Computed values

r2SCAN+rVV10 run on restructured form of adsorbate-free C54-TiSi2(001) after adsorbing 15.3 F per nm², surface unit cell of 1.57 nm² (remark: a rebuilt layer, which a real surface needn't reach) finished: surface work function = 5.53 eV, work function change relative to the unmodified surface = 1.02 eV